DFT results

| Compound | Symmetry | Functional | Result |
|---|---|---|---|
| orthorhombic Na2HgCl4 (sodium tetrachloromercurate) | Cmmm, No. 65 | PBEsol | wavenumber of the lowest-lying optical phonon at the Brillouin zone centre (negative if imaginary) 40.33 cm-1; mean clamped-ion dielectric constant 3.060; orientationally averaged refractive index in the long-wavelength limit 1.749 |
| Ti4O | Pm-3m | r2SCAN | wavenumber of the lowest-lying optical phonon at the Brillouin zone centre (negative if imaginary) 192.1 cm-1 |